Computed values

hydroxyl-covered MgO(111) with a starting bridging OH coverage of 13.1 nm⁻², after HCl adsorption to 1.1 nm⁻², in-plane supercell area: 0.92 nm2 by RPBE//r²SCAN+rVV10 => vacuum level shift relative to the unmodified surface, referenced to the electrostatic potential deep in the slab 2.30 eV